DFT results

Within PBE+D3(BJ), monoclinic Ga3Te2Se (C2/m) is found to have an average spacing between adjacent layers of 7.239 angstrom. Within r2SCAN+D3(BJ), monoclinic ordered MoS1.5Te0.5 (Cm) is found to have an average spacing between adjacent layers of 6.533 angstrom. Within r2SCAN+D3(BJ), monoclinic ordered SnS1.5Se0.5 (Cm) is found to have an average spacing between adjacent layers of 6.033 angstrom. FeC2N2Te2 (C2/m) was studied in rev-vdW-DF2, where its average spacing between adjacent layers equals 6.093 angstrom.